First-principles data

crystal & symmetry & theory & intralayer hole effective mass [mₑ] & m*$_{DOS}$,h [mₑ] & VB effective density of states at 300 K [per cm³] & VB1–VB2 splitting in the spin channel of the VBM [eV] & energy separation between the spin-up and spin-down valence-band maxima [eV] \\
\hline
Hg$_3$VO$_2$F$_6$ & C2/m, no. 12 & r2SCAN+U+rVV10 & 2.1 & 1.9 & 6.7e+19 & 0.23 & 0.28 \\